Calculations on gaseous SiHF2 (name: difluorosilyl radical) with B2GP-PLYP-D3(BJ)//ωB97X-D3(BJ) yield an adiabatic ionization potential of 8.36 eV and an AEA of 1.60 eV.
With r2SCAN-D4//ωB97X-D3(BJ), we obtain for gaseous Ga(CH2SiMe3)Cl2 (name: dichloro(trimethylsilylmethyl)gallium) (remark: this method's mean absolute error is over its lab check's limit) an ionization energy without geometry relaxation of 9.54 eV.
Calculations on Cl substituting for Sc at the coincidence interface of Al3Sc(111) with Ti(0001) (substituting for Sc 0.4 Å from the interface plane, one solute atom per 0.87 nm², matched at 1:4 surface cells, rotated by 0°, Ti strained by -1.6% and -1.6%) with r2SCAN (remark: not checked against measurements; an idealized interface, with no sites tried inside the Ti) yield a bulk-to-segregation-site energy difference for the solute, substitutional in bulk Al3Sc as reference (negative = exothermic segregation) of -2.77 eV.
With PBEsol, we obtain for P replacing Si at the (114)[1-10] STGB in C11b MoSi2 (solute coverage of one atom per 0.81 nm²) (remark: not checked against measurements) a min E_seg vs. substitutional solute in bulk MoSi2 (E_seg < 0: segregation favored) of -0.38 eV.
With r2SCAN+rVV10, we obtain for a metal-ferroelectric-metal stack of (001)-oriented P4mm BaTiO3 and Ag(001) electrodes at zero bias (16 cation planes thick, ending in TiO2 below and BaO above, fcc Ag strained to fit the film, abrupt single-domain model, polarized toward the top interface) (remark: not checked against measurements; carriers spilled into the film in r2SCAN+rVV10, so barriers and fields reflect a pinned band edge, not the interface) an internal electric field along the film normal (positive along the polarization) of 0.0 MV/cm.
With PBE0-D3(BJ) on r2SCAN+rVV10 geometries, we obtain for the reaction Si-Si + NH3 → Si-NH2 + H-Si of one molecule with one Si-Si bond in SiOₓ (amorphous, x = 1.5, cell formula Si44O66) (at one 2.34 Å bond picked as typical, with the attacked Si bonded to 2 O and 2 Si, and the leaving Si to 4 Si at angles of 96°, 97° and 104° to the bond) (remark: the glass is a bond-switching model) a computed HOMO–LUMO gap at Γ of the initial molecule-free cell of 5.01 eV, a computed Γ-point electronic gap of the cell in the initial state (molecule in place, not yet reacted) of 4.71 eV and a computed E_g (supercell, Γ, product state) of 5.11 eV.
Calculations on gaseous SnF3(CO) (name: carbonyltrifluorotin) with ωB97M-V//ωB97X-D3(BJ) (remark: not checked against measurements) yield an adiabatic ionization potential of 8.86 eV.
Calculations on the gas-phase reaction Hf(MeCp)2(CH3)2 + Si(O)(OSiH3)2 → Hf(OSi(CH3)(OSiH3)2)(MeCp)2(CH3) (second reactant: a molecular model of a silanone, which is an Si=O; surface modeled: silica) with ωB97X-D3(BJ) yield a Hf–C distance in the product (broken bond) of 4.55 Å, a residual Hf···C Mayer bond order in the product after cleavage of that bond of 0.00, a product Hf-O bond length (bond formed by the reaction) of 1.98 Å, a Hf–O Mayer bond order in the product (new bond) of 0.89, a product Si-C bond length (bond formed by the reaction) of 1.85 Å and a Si–C Mayer bond order in the product (new bond) of 1.23.
With PBE0-D3(BJ), we obtain for gaseous PbBr (remark: spin-orbit coupling is treated only roughly) a Pb-Br internuclear separation (center-ligand) of 2.600 Å, a partial charge on the central Pb from IAO population analysis of 0.35 e and a q(Pb) of the central atom from Bader analysis of 0.54 e.
With r2SCAN+rVV10, we obtain for a free-standing (111) film of 3 cation layers cut from polar orthorhombic (Pca21) ZrO2 (polar axis c, with 4 × (O replaced by 2 F) on each face per 46 Å² cell) (remark: not checked against measurements; it may have no barrier to the lower form; only metastable) an ECoN in cation layer 1 (numbered from the positive face of the polarization) of 6.4, an ECoN in cation layer 2 (numbered from the positive face of the polarization) of 6.4 and an ECoN in cation layer 3 (numbered from the positive face of the polarization) of 6.4.
With DLPNO-CCSD(T)/CBS//B3LYP-D4 plus ωB97M-V/SMD solvation, we obtain for the aqueous reaction HF + H4F2O3Si3 (SMILES F[Si]1(F)O[SiH2]O[SiH2]O1) → SiF3(OSiH2OSiH2OH) (non-ionized species at 1 mol·L⁻¹ in pure water, solvent not modeled explicitly) (remark: checked against only a few measurements; the continuum hydrates HF too weakly) a Δ_rG(25 °C) of -9.5 kJ/mol.
Calculations on the reaction RuCp2* → Ru(Cp)* + (Cp)* on Ru(0001) precovered with 3.8 NH per nm² (slab area 1.59 × 10⁻¹⁴ cm² per cell) with harmonic transition-state theory on rev-vdW-DF2 (remark: this method missed its lab check on clean surfaces' barriers; the saddle is mainly another motion than the bond's breaking; may be too fast, as any rise to the separated fragments isn't counted) yield a log10(k_1/s⁻¹), forward step, T = 200 °C of -0.8, a log10(k_1/s⁻¹), forward step, T = 300 °C of 1.5, a log10(k_1/s⁻¹), forward step, T = 400 °C of 3.2 and a log10 of the probability of reaction per impinging gas molecule at 300 °C, provided the layer does not block it of -8.8.